First-principles data

monoclinic YScAu2O6 (yttrium scandium gold oxide) (P2/m, #10)
functional: HISS+SOC
calculated energy band gap: 2.42 eV

tetragonal Sc3Ir2Ag intermetallic (P4/mmm, #123)
functional: DFT-PBEsol
calculated energy band gap: 0.00 eV